Compound  Symmetry  System  Theory  Result
TiWRuC  #187  using the TiWAlC cell parameters  DFT (r2SCAN)  mean distance to the nearest neighbour 2.297 Å; mean distance from the Ru site to its 12 nearest neighbours 2.889 Å
AlRu  #194  using the AlCu cell parameters  DFT (PBEsol)  mean distance to the nearest neighbour 2.570 Å; mean distance from the Ru site to its 12 nearest neighbours 2.658 Å
zincblende ZnS  #216  (001) biaxial strain, ε_∥ = +3%, ε_⊥ = 0  DFT (PBEsol)  mean distance to the nearest neighbour 2.367 Å; shortest distance from S to its first shell of neighbours 2.367 Å; longest distance from S to its first shell of neighbours 2.367 Å
B1 BaTe  -  (110) biaxial strain, ε_∥ = +2%, ε_⊥ = 0  DFT (PBEsol)  mean distance to the nearest neighbour 3.509 Å; shortest distance from Te to its first shell of neighbours 3.509 Å; longest distance from Te to its first shell of neighbours 3.544 Å
ScAlN₂  #156  (0001) biaxial strain, ε_∥ = +2.4%, ε_⊥ = 0  DFT (PBEsol)  mean distance to the nearest neighbour 1.968 Å; shortest distance from Al to its first shell of neighbours 1.900 Å; longest distance from Al to its first shell of neighbours 2.022 Å
BAsO₄  #82  using the BPO₄ cell parameters  DFT (PBEsol)  mean distance to the nearest neighbour 1.507 Å; mean distance from the As site to its 4 nearest neighbours 1.715 Å
defect chalcopyrite ZnAl₂Se₄  -  using the CdAl₂Se₄ cell parameters  DFT (PBEsol)  mean distance to the nearest neighbour 2.435 Å; mean distance from the Zn site to its 4 nearest neighbours 2.503 Å
BaRh₂  #227  using the BaPt₂ cell parameters  DFT (PBEsol)  mean distance to the nearest neighbour 2.951 Å; mean distance from the Rh site to its 6 nearest neighbours 2.790 Å
TaNbMo₂  #225  using the TaWMo₂ cell parameters  DFT (PBEsol)  mean distance to the nearest neighbour 2.743 Å; mean distance from the Nb site to its 8 nearest neighbours 2.743 Å
AlB₃N₄  #215  shear strain of +2.25% between the [110] and [001] directions  DFT (PBEsol)  mean distance to the nearest neighbour 1.624 Å; shortest distance from B to its first shell of neighbours 1.601 Å; longest distance from B to its first shell of neighbours 1.634 Å
GaAl₂P₂As  #156  using the InAl₂P₂As cell parameters  DFT (PBEsol)  mean distance to the nearest neighbour 2.441 Å; mean distance from the Ga site to its 4 nearest neighbours 2.464 Å
TiWAlC  #186  using the TiWRuC cell parameters  DFT (PBEsol)  mean distance to the nearest neighbour 2.230 Å; mean distance from the Al site to its 12 nearest neighbours 2.836 Å
NaInSe₂  #166  using the NaInS₂ cell parameters  DFT (PBEsol)  mean distance to the nearest neighbour 2.719 Å; mean distance from the Se site to its 6 nearest neighbours 2.752 Å
B₂AsBi  #115  using the B₂AsSb cell parameters  DFT (r2SCAN)  mean distance to the nearest neighbour 2.135 Å; mean distance from the Bi site to its 4 nearest neighbours 2.273 Å
InAl₂N₃  #119  using the GaAl₂N₃ cell parameters  DFT (PBEsol)  mean distance to the nearest neighbour 1.879 Å; mean distance from the In site to its 4 nearest neighbours 2.063 Å
IrO2  P42/mnm  +2.4% biaxial strain in the (001) plane, other dimensions held  DFT (PBEsol)  mean distance to the nearest neighbour 1.992 Å; shortest distance from O to its first shell of neighbours 1.992 Å; longest distance from O to its first shell of neighbours 2.010 Å
zinc-blende BP  F-43m  +2.4% uniaxial strain along [111], other dimensions held  DFT (PBEsol)  mean distance to the nearest neighbour 1.966 Å; shortest distance from B to its first shell of neighbours 1.966 Å; longest distance from B to its first shell of neighbours 1.995 Å
LuYO₃  #156  using the LaYO₃ cell parameters  DFT (PBEsol)  mean distance to the nearest neighbour 2.318 Å; mean distance from the Lu site to its 7 nearest neighbours 2.435 Å
Y₂C  #166  ε = +3% along [0001], all other strain components zero  DFT (PBEsol)  mean distance to the nearest neighbour 2.457 Å; shortest distance from C to its first shell of neighbours 2.457 Å; longest distance from C to its first shell of neighbours 2.457 Å
Ca₃PbO  #221  using the Ba₃PbO cell parameters  DFT (PBEsol)  mean distance to the nearest neighbour 2.930 Å; mean distance from the Ca site to its 2 nearest neighbours 2.705 Å
Sr₂ZnN₂  #139  using the Ca₂ZnN₂ cell parameters  DFT (PBEsol)  mean distance to the nearest neighbour 2.061 Å; mean distance from the Sr site to its 5 nearest neighbours 2.504 Å
TiHfCO  #123  using the TiHfCN cell parameters  DFT (PBEsol)  mean distance to the nearest neighbour 2.200 Å; mean distance from the O site to its 6 nearest neighbours 2.208 Å
Cu₂ZnGeS₄  #121  using the Cu₂ZnGeSe₄ cell parameters  DFT (PBEsol)  mean distance to the nearest neighbour 2.385 Å; mean distance from the S site to its 4 nearest neighbours 2.407 Å
CuAl₂  #225  using the AuAl₂ cell parameters  DFT (PBEsol)  mean distance to the nearest neighbour 2.599 Å; mean distance from the Cu site to its 8 nearest neighbours 2.599 Å